DFT results

pyrochlore Sc2Si2O7 (Fd-3m) | HSE06 hybrid DFT | computed energy band gap: 5.67 eV